Simulation summary

formula & space group & system & method & remark & result & measured \\
\hline
Al$_3$Ni$_4$La$_2$Si & P-4m2 & - & HSE06 & - & calculated electronic band gap 0.0 eV & - \\
TiGeO$_4$ & P-42$_1$m & - & HSE06 & - & calculated electronic band gap 3.2 eV & - \\
Ag$_3$Pd$_3$CaSr$_2$Ba$_3$ & C2 & -1% (100) biaxial strain & r²SCAN & - & a 10.48 Å; unit cell dimension b 11.63 Å; lattice parameter c 6.390 Å; crystal density 5.828 g cm⁻³; mean nearest-neighbor separation 3.035 Å; shortest center-to-vertex distance in the Ca coordination polyhedron 3.130 Å & - \\
Al$_3$SbAs$_2$ & P-3m1 & - & OFR2 & - & formation energy from the elements -0.2 eV atom⁻¹ & - \\
beta-tin selenide & - & - & r2SCAN+rVV10 & - & calculated lowest direct bandgap 0.575 eV & SnSe (orthorhombic, Pnma): smallest direct gap = 1.2 eV (300 K) \\
HfZr2CoNi2Al3 & Amm2 & -1% biaxial strain in the (001) plane & PBEsol & - & calculated electronic band gap 0.0 eV & - \\
Ag$_2$GeS$_3$ & Cmc2$_1$ & -3.6% [010] uniaxial strain, lateral dimensions fixed & PET-MAD-S 1.6 (machine-learned potential) & - & energy relative to the unstrained structure 7.800 meV atom⁻¹; uniaxial stress σ (positive in tension) -3.092 GPa & - \\
Al$_2$Mn$_5$C$_3$ & R-3m & - & PET-OMat-S (machine-learned potential) & - & mean atomic volume 11 Å³ per atom & - \\
MoMgN$_2$ & R-3m & - & PBEsol & - & frequency of the lowest Γ-point optical mode (negative values denote imaginary frequencies) 197.4 cm-1 & - \\
Au$_2$SrBa$_3$O & Cmmm & - & MACE-MPA-0 (machine-learned potential) & - & formation energy from the elements -1.1 eV atom⁻¹ & - \\
Ni$_5$Ta & P-62m & - & PBEsol & - & mean atomic volume 11 Å³ per atom & - \\
K3WO4F & P-43m & - & HSEsol & - & calculated lowest direct bandgap 6.272 eV & - \\
Al$_4$CuAg$_2$ & R3m & -1% (0001) biaxial strain & EAM (force field) & doubtful: it relaxed to a cell whose proportions differ from the given one's by over 8% & mean atomic volume 16 Å³ per atom & - \\
Ir$_6$MnTi & P-6m2 & - & OFR2 & doubtful & mean atomic volume 14 Å³ per atom & - \\
LaRu3Ni2 & P6/mmm & - & MACE-MPA-0 (machine-learned potential) & - & bulk modulus B 140 GPa & - \\
Cu3In & Pmmn & - & BEEF-vdW & - & formation energy from the elements 0.0 eV atom⁻¹ & - \\
Pb$_2$SnTeO$_4$Br$_2$ & Amm2 & +1.2% (100) biaxial strain & r2SCANh & - & calculated lowest direct bandgap 2.530 eV & - \\
Ca$_4$N$_2$BrI & R-3m & - & r²SCAN & - & bulk modulus B 58 GPa & - \\
Ba5SrTi4O14 & Amm2 & - & r²SCAN & - & calculated electronic band gap 2.3 eV & - \\
magnesium telluride & P-3m1 & - & LDA (VWN) & - & directional harmonic mean hole mass ⟨1/m$_h$*⟩⁻¹ 0.359 m_0 & - \\
TiCa$_2$O$_4$ & I4/mmm & - & TASK & - & directional harmonic mean hole mass ⟨1/m$_h$*⟩⁻¹ 1.476 m_0 & - \\
GeSc2S4 & C2/m & - & RPA@r2SCAN & - & formation energy from the elements -1.6 eV atom⁻¹ & - \\
Al$_4$NP$_2$As & P3m1 & - & MACE-MPA-0 (machine-learned potential) & - & bulk modulus B 94 GPa & - \\
PtLaAsO & P4/nmm & - & TM & - & density of states within about 0.2 eV of the Fermi energy 0.385 states/eV per atom & - \\
tetragonal lanthanum oxyfluoride & - & - & r²SCAN & - & frequency of the lowest Γ-point optical mode (negative values denote imaginary frequencies) 124.0 cm-1 & - \\
L12 Ni$_3$Pt & - & antiferromagnetic order between adjacent (111) planes & HSEsol & - & calculated electronic band gap 0.0 eV & - \\
Bi$_2$Ca$_5$O$_2$ & P4/mmm & (001) biaxial strain, ε$_∥$ = +3.6%, ε$_⊥$ = 0 & evGW0@r2SCAN & - & calculated electronic band gap 2.4 eV & - \\
HNiS2 & Pmn21 & - & BEEF-vdW & - & reflectance at 589 nm 45.19 %; 589 nm refractive index 2.640; extinction coefficient k at 589 nm 2.453; 193 nm refractive index 1.614; extinction coefficient k at 193 nm 0.880 & - \\
Ga$_6$InAs$_3$Sb$_4$ & R3m & - & PBEsol & - & formation energy from the elements -0.1 eV atom⁻¹ & - \\
GaPdSc & Pnma & - & WC & doubtful: it includes the strain energy of another functional's geometry & formation energy from the elements -0.9 eV atom⁻¹ & - \\
ZnSnN2 & P21/c & - & HSEsol & - & calculated lowest direct bandgap 1.298 eV & - \\
AgAlO2 & P63/mmc & +2.4% shear strain between [11-20] and [1-100] & HSE06 & - & mean nearest-neighbor separation 1.954 Å; shortest center-to-vertex distance in the Al coordination polyhedron 1.905 Å; maximum distance from Al to its first-shell neighbors 1.938 Å & - \\